When Sc3Ti3Ru2Al4 (I4/mmm) (under +4.5% shear between [100] and [001]) is calculated with PET-MAD-S 1.6 (machine-learned potential), the strain energy per atom is 8.647 meV/atom and the shearing stress (τ) is 3.731 GPa.
When ordered AlAs0.75Sb0.25 (P-4m2) is calculated with MS-B86bl, the formation energy from the elements is -0.43 eV atom⁻¹.
We ran r²SCAN on ordered BaGa0.5Al0.5 (R3m) and found that its V/N is 40.6 Å³ per atom.
We ran HSE06 on CaIr2SiPb (I4mm) (on the lattice of CaIr2SiGe) and found that its calculated Eg is 0.00 eV.
We ran LDA on Sc2S3 (R-3c) (ε_biax = +1.6% in the (11-20) plane) and found that its strain energy per atom is 3.941 meV/atom and its mean biaxial stress (tension positive) is 1.959 GPa.
When MgNbN2 (R-3m) is calculated with PET-OMat-S (machine-learned potential), the V/N is 10.7 Å³ per atom.
We ran r²SCAN on SrZrSi2O7 (Cmcm) and found that its wavenumber of the lowest-lying optical phonon at the Brillouin zone centre (negative if imaginary) is 70.81 cm^-1, its average high-frequency dielectric constant is 3.027 and its long-wavelength index of refraction (isotropic average) is 1.740.
When chalcopyrite CuAlSe2 (I-42d) is calculated with r²SCAN, the cell length a is 5.595 Å, the c lattice constant is 11.04 Å, the calculated density is 4.773 g/cm³, the mean nearest-neighbour (NN) spacing is 2.408 Å, the minimum first-shell distance around Cu is 2.421 Å and the longest Cu–X distance (X = first-shell neighbor) is 2.421 Å. When CuAlSe2 (I-42d) is measured, a = 5.617, c = 10.92 Å (chalcopyrite, 298 K) and the density is 4.7 g/cm³ (chalcopyrite).
We ran r²SCAN on L21 TiFe2Sn (under +5.4% shear between [001] and [110]) and found that its wavenumber of the lowest-lying optical phonon at the Brillouin zone centre (negative if imaginary) is 227.9 cm^-1.
When MoTiSiC3 (P3m1) is calculated with MACE-MPA-0 (machine-learned potential) (remark: doubtful: the cell is unstable against strain in DFT), the elastic stiffness coefficient c44 is 30.31 GPa, the ν (Hill average) is 0.347, the speed of sound (longitudinal, polycrystalline) is 6.863 km/s, the polycrystalline transverse sound velocity is 3.324 km/s and the elastic-constant Debye temperature TD is 486.3 K.
When GeSi6C7 (R3m) is calculated with PET-OMAD-S (machine-learned potential), the G_VRH is 169.2 GPa, the modulus of elasticity (Hill average) is 399.3 GPa, the elastic stiffness coefficient c11 is 455.7 GPa, the elastic stiffness coefficient c12 is 110.2 GPa, the elastic stiffness coefficient c13 is 58.57 GPa and the elastic stiffness coefficient c33 is 506.1 GPa.
We ran PET-OMAD-S+D3(BJ) (machine-learned potential) on ordered AlAs0.5P0.25Sb0.25 (I-4) (at the lattice parameters of Ga4As2PSb) (remark: without LO-TO splitting) and found that its top zone-centre optical mode is 415 cm^-1.
We ran LDA (VWN) on VCu2Al (Fm-3m) and found that its electronic DOS in a window of about ±0.2 eV centered on the Fermi energy is 1.010 states/eV per atom, its mean Fermi velocity ⟨vF⟩ is 2.098 10⁵ m/s, its degree of spin polarisation around EF is 61.48 % and its maximum spin magnetic moment on a single atom is 1.045 Bohr magnetons.
When CoMn8 (I4/mmm) is calculated with PET-OMat-S (machine-learned potential) (remark: not the ground state), the V/N is 11.1 Å³ per atom.
When PdPt5Ag2 (P2/m) is calculated with LDA (remark: doubtful: it includes the strain energy of another functional's geometry), the E_mix (ref. Pt3Ag and Pd3Ag, both R-3m) is -15.15 meV/atom.
When ordered In0.25Ga0.75As0.5Sb0.5 (R3m) ((11-20) biaxial strain, ε∥ = +3%, ε⊥ = 0) is calculated with PET-OMat-S (machine-learned potential), the wavenumber of the lowest-lying optical phonon at the Brillouin zone centre (negative if imaginary) is 22.72 cm^-1.
We ran M06-SX on zinc-blende CdSe and found that its calculated Eg is 1.54 eV. When CdSe (F-43m) is measured, the band gap is 1.7 eV (sphalerite, 300 K, direct).
When chalcopyrite ZnGeP2 (I-42d) is calculated with PET-OMAD-S (machine-learned potential), the formation energy from the elements is -0.21 eV atom⁻¹. In the lab, it shows a formation enthalpy of -96.7 kJ/mol.
We ran TASK on ordered Rb0.5K0.5SbS2 (C2) ((001) biaxial strain, ε∥ = +1.6%, ε⊥ = 0) and found that its calculated minimum direct band gap is 2.791 eV.
We ran r²SCAN on Ba2STe (R3m) and found that its formation energy from the elements is -1.93 eV atom⁻¹.
When Hf3Sn (P6_3/mmc) is calculated with r²SCAN, the wavenumber of the lowest-lying optical phonon at the Brillouin zone centre (negative if imaginary) is 49.76 cm^-1.
We ran PBEsol on ordered Mg0.2Zn0.8S0.6Se0.4 (R3m) ([1-100] axis strained uniaxially by +1.2%) and found that its wavenumber of the lowest-lying optical phonon at the Brillouin zone centre (negative if imaginary) is 38.10 cm^-1, its average high-frequency dielectric constant is 6.117 and its long-wavelength index of refraction (isotropic average) is 2.473.
We ran LDA+SOC on Mn3RhAs (P-4m2) and found that its electronic DOS in a window of about ±0.4 eV centered on the Fermi energy is 1.125 states/eV per atom, its maximum spin magnetic moment on a single atom is 2.556 Bohr magnetons and its maximum absolute local orbital moment is 0.043 Bohr magnetons.
We ran r²SCAN on YCo2Ge2 (I4/mmm) and found that its electronic DOS in a window of about ±0.2 eV centered on the Fermi energy is 0.515 states/eV per atom.